Simulation summary

r2SCAN + Boltzmann transport with a constant relaxation time run on Zr3As2 in Pnma, r²SCAN geometry, b < c < a setting (remark: this method missed its lab check on Hall coefficients for a constant mean free path; a component's sign depends on the scattering that is assumed) finished: ordinary weak-field Hall coefficient at 295 K (negative if electron-like) (field along a) = -6.84 ×10⁻¹⁰ m³/C, ordinary weak-field Hall coefficient at 295 K (negative if electron-like) (field along b) = -35.2 ×10⁻¹⁰ m³/C, ordinary weak-field Hall coefficient at 295 K (negative if electron-like) (field along c) = 6.28 ×10⁻¹⁰ m³/C, ordinary weak-field Hall coefficient at 295 K (negative if electron-like) (averaged over directions) = -11.9 ×10⁻¹⁰ m³/C
HSE06 on r2SCAN geometries run on amorphous indium gallium zinc oxide with an atomic ratio of In:Ga:Zn = 4:1:1, O atom (bonded to 3 In at 2.06 to 2.09 Å), no defects, quench #3 (remark: such values missed their lab check; a learned potential made the glass) finished: quadrupole coupling C_Q of ¹⁷O = 5.41 MHz
optB88-vdW//PBE0-D3(BJ) run on gas-phase reaction CH3C(O)NCH2 → CH2NCO + CH3 finished: reaction enthalpy at 298 K = 264.3 kJ/mol
r2SCAN + T-matrix and Boltzmann transport run on 3C-SiC in F-43m, Mn on C's site, charge +2, 3 unpaired electrons, Mn relaxed off the site, like an interstitial beside a vacancy, no free-carrier scattering, 1e20 defects/cm³ (remark: this method missed its lab check on dopants that give free carriers; leaves out scattering by the defect's spin or reorientation) finished: mean phonon-defect scattering rate from the mass change alone (2 THz) = 0.17 ns⁻¹, mean phonon-defect scattering rate from the mass change alone (3 THz) = 1.0 ns⁻¹, mean phonon-defect scattering rate from the mass change alone (4 THz) = 4.4 ns⁻¹, mean phonon-defect scattering rate from the mass change alone (6 THz) = 56 ns⁻¹, mean phonon-defect scattering rate from the mass change alone (8 THz) = 120 ns⁻¹, mean phonon-defect scattering rate from the mass change alone (12 THz) = 45 ns⁻¹
HSE06 run on HfSiO4 in I41/amd, Hf vacancy (V_Hf), lowest-energy configuration for each charge state (remark: a doubtful state; not checked against measurements) finished: transition level above the valence band top at a hydrostatic volume change of -1.5% (-2/-4) = 2.215 eV, transition level above the valence band top at a hydrostatic volume change of +1.5% (-2/-4) = 2.075 eV, transition level above the valence band top at -2% biaxial strain in the (001) plane (-2/-4) = 2.256 eV, transition level above the valence band top at +2% biaxial strain in the (001) plane (-2/-4) = 2.057 eV, transition level above the valence band top at -1% strain under uniaxial stress along [100] in the most favourable orientation (-2/-4) = 2.197 eV, transition level above the valence band top at +1% strain under uniaxial stress along [100] in the most favourable orientation (-2/-4) = 2.148 eV
r2SCAN+rVV10 run on 8-cation-layer unsupported (100) slab of anatase TiO2 (space group I41/amd), clean film held at -2% biaxial lattice strain (remark: not checked against measurements; the k-mesh can miss a band edge) finished: electron affinity (from the bulk band edge, mean of both faces) = 4.87 eV
LDA run on rock-salt AlN doped with 25 at.% Yb (cation basis), zero external stress, random alloy modelled by one Al36Yb12N48 SQS (remark: not checked against measurements) finished: lattice constant a = 4.241 Å
PBE0-D3(BJ)//ωB97X-D3(BJ) run on gas-phase dissociative ionization e⁻ + HfCl3(NEt2) → HfCl3 + NEt2⁺ (rearranged) + 2 e⁻ (remark: not checked against measurements) finished: thermochemical threshold energy at 0 K = 9.28 eV
DD-r2SCAN run on monoclinic HfO2, Se atom occupying an O lattice site (Se_O), on O bonded to 4 Hf at 2.20 Å on average, magnetization 0 μB per cell at charge +4 and 1 μB per cell at charge +3, not the lowest-energy form at charge +3 (remark: it has rearranged away from the named sites; one charge is never the lowest (negative U); an unsure charge correction) finished: mass-weighted displacement ΔQ between the charge states (+4/+3) = 4.29 amu^½ Å, largest displacement of an atom between the charge states (+4/+3) = 0.35 Å
r²SCAN run on amorphous InGaZnO4 of low density (5.24 g/cm³), O atom (bonded to 1 In and 3 Zn; 2.96 Å from the defect) at an O vacancy holding one H (charge +1; as H on metal; the missing O was bonded to 1 Ga and 2 Zn; nearest metals Ga at 1.9 Å, Zn at 2.1 Å, Zn at 2.2 Å, Zn at 3.0 Å and Ga at 3.0 Å) (remark: such values missed their lab check; a learned potential made the glass; includes a lasting rearrangement of the glass) finished: quadrupole coupling C_Q of ¹⁷O = 1.95 MHz, field-gradient asymmetry η = 0.23
a collision-limit estimate on ωB97M(2)//PBE0-D3(BJ) run on gas-phase reaction BMe2(SiMe3) → BMe2 + SiMe3 (remark: not checked against measurements) finished: log10 of an upper bound on the high-pressure rate constant in s⁻¹ (200 °C) = -20.4, log10 of an upper bound on the high-pressure rate constant in s⁻¹ (300 °C) = -13.6, log10 of an upper bound on the high-pressure rate constant in s⁻¹ (400 °C) = -8.8
detailed balance with unit sticking on optB88-vdW//rev-vdW-DF2 run on SiI3OCH3 on Si-terminated NbSi2(10-12) (remark: the same calculation in rev-vdW-DF2 missed its lab check on binding energies) finished: log10 of the desorption rate constant in s⁻¹ (200 °C) = 9.3, log10 of the desorption rate constant in s⁻¹ (300 °C) = 10.8, log10 of the desorption rate constant in s⁻¹ (400 °C) = 11.8
HSE06 ΔSCF on r2SCAN+rVV10 geometries run on bare α-Al2O3(0001), Ta atom (bonded to 5 Cl, and to 3 O of the surface) of intact adsorbed TaCl5, coverage 0.73 per nm² (remark: its lab check passed, but had no case like this; its calibration, in a metal, may not carry over; less sure, as electrons probably drifted into a level that the hole pulls down; less sure for a transition metal in a compound) finished: core-level Ta 4f7/2 binding energy (from the vacuum level of the adsorbate-free surface, calibrated to one measured line) = 32.49 eV
DD-r2SCAN run on β-Ga2O3 in C2/m, Pt atom occupying a Ga lattice site (Pt_Ga), Ga site type: 6 × O at mean 2.00 Å, spin polarization 0 μB at q = +1 and 1 μB at q = 0 finished: mass-weighted displacement ΔQ between the charge states (+1/0) = 2.32 amu^½ Å, largest displacement of an atom between the charge states (+1/0) = 0.28 Å
PW6B95-D3(BJ)//ωB97X-D3(BJ) run on bimolecular gas-phase exchange CuI + AlCl3 → CuCl + AlCl2I (remark: not checked against measurements) finished: reaction enthalpy at 298 K = 55.8 kJ/mol
r2SCAN on r2SCAN+rVV10 geometries run on β-Si3N4(0001) with 6.0 NH2 and 6.0 NH per nm², F atom (bonded to B; one of 3 alike) of intact adsorbed BF3, coverage 0.67 per nm² finished: Bader charge of F (ground state) = -0.86 e, Bader charge of F (with the core hole, counting its charge) = -0.02 e, adsorbate's gain of Bader electrons with the core hole (which overstates the charge transfer) = 0.11, range of the initial-state F 1s shifts over the like atoms (highest less lowest) = 0.25 eV
transition-state theory on RPBE//r2SCAN+rVV10 run on amorphous SiO2 with a surface OH concentration of 4.1 × 10¹⁴ cm⁻², etch step (*O)2SiF(OH) + H2O(g) → (*O)SiF(OH)2 + *OH (H2O breaking the Si-O back bond), site with one Si atom initially bonded to one F (1.59 Å) and three O (1.59, 1.61, 1.63 Å), 1.45 nm² surface cell (remark: r2SCAN+rVV10 missed its lab check on barriers; one patch of a glass that a learned potential made; one site of one small amorphous model; the reference surface relaxed to a lower form; the surface is metastable, as it has a lower form) finished: log10 of the rate of crossing the barrier in s⁻¹ (from the gas at 1 Torr, per free site, 250 °C) = -10.8, log10 of the rate of crossing the barrier in s⁻¹ (from the gas at 1 Torr, per free site, 600 °C) = -5.6, log10 of the rate constant of crossing the barrier in s⁻¹ (from the adsorbed state, 25 °C) = -13.7, log10 of the rate constant of crossing the barrier in s⁻¹ (from the adsorbed state, 250 °C) = -2.7
ωB97M-V/SMD//B3LYP-D4 run on aqueous cleavage of the Si-N bond of Si(NH2)2-NH in the ring Si(NH2)2NH(SiH2NH) (a cluster model of silicon nitride) by HF with H3O⁺, extra explicit H2O: 3, etchant: 1 mol/L, preassociated, mechanism: associative, path: alternative to lowest found (remark: this method missed its lab check; ωB97M-V's Si-N barriers are far below those from measured etch rates) finished: Gibbs energy barrier at 25 °C (largest rise from the reactants or any minimum reached first) = 18.5 kJ/mol
r²SCAN run on amorphous indium gallium zinc oxide with an atomic ratio of In:Ga:Zn = 2:1:1, H atom (neighbours Zn at 1.72 Å (which has 4 O), Zn at 1.81 Å (5 O), In at 2.07 Å (5 O); nearest O at 2.43 and 2.49 Å) at interstitial H (charge -1; as H on metal; nearest metals Zn at 1.7 Å, Zn at 1.8 Å, In at 2.1 Å, In at 3.1 Å and In at 3.3 Å) (remark: such values missed their lab check, which had only other elements; a learned potential made the glass; usually not the lowest form at this charge) finished: quadrupole coupling C_Q of ²H = -0.041 MHz, field-gradient asymmetry η = 0.18
RPBE on rescaled rev-vdW-DF2 geometries run on substitutional Zn at the Sc site 0.2 Å below the Al/Sc-terminated Al3Sc(111) surface (remark: the same calculation in rev-vdW-DF2 missed its lab check on pure metals) finished: substitution energy (Zn taken from solid Zn, Sc returned to solid Sc) = 1.68 eV, segregation energy (from the like site 4.9 Å deep, negative if this site is favored) = -0.91 eV
PBEsol run on Pca2₁ Hf0.5Zr0.5O2 with 6.25% La on cation sites, compensated by vacancies on 1.56% of O sites, (001)-oriented film at -2% epitaxial strain, biaxial, one Hf15Zr15La2O63 special quasirandom structure, uniform switching through the t-phase (remark: the same calculation in r2SCAN+rVV10 missed its lab check; the tetragonal structure is distorted; real films switch at far lower fields) finished: intrinsic coercive field from the path's steepest slope (forward) = 16.8 MV/cm, intrinsic coercive field from the path's steepest slope (backward) = 9.8 MV/cm
HISS run on an O vacancy with added H and F near the interface of amorphous HfO2 on amorphous In2O3, 0.6 Å into the amorphous In2O3 from interface 1 (remark: one site in one model; one charge is only metastable; the glass itself may hold the carrier; its depth differs with its charge; the same calculation in HSE06 missed its lab check) finished: transition level above valence band of amorphous In2O3 (+2/0) = 3.55 eV
r²SCAN run on H_i defect in amorphous In-Ga-Zn oxide, cation ratio In:Ga:Zn = 1:3:6, site-averaged (remark: a learned potential made the glass; not checked against measurements; some of its traps are shallow in r2SCAN, and may ionise in a larger cell) finished: energy as a hydroxyl beside two trapped electrons less that as a hydride (charge -1) = -0.25 eV
r²SCAN run on an O vacancy with added Se near the interface of amorphous SiO2 on amorphous InGaZnO4 (model 2), 1.2 Å into the amorphous InGaZnO4 from interface 1 (remark: one site in one model; shallow levels aren't counted; its depth differs with its charge) finished: stable charge with the Fermi level at the VBM of amorphous InGaZnO4 = 2 e, stable charge with the Fermi level at the CBM of amorphous InGaZnO4 = 0.00 e